defect chalcopyrite HgGa$_2$S$_4$ [I$\bar{4}$] by r2SCANh → calculated minimum direct band gap 2.68 eV, calculated band gap in the presence of spin-orbit coupling 2.66 eV, ρ 4.87 g/cc, decomposition energy (negative if stable) -30 meV/atom [lab value: smallest direct gap 2.84 eV (thiogallate, 300 K, optical), band gap 2.84 eV (defect chalcopyrite, 298 K), density 5 g/cm³ (defect chalcopyrite)]
ZnScGaO$_4$ [R3m] by HSE → calculated minimum direct band gap 4.21 eV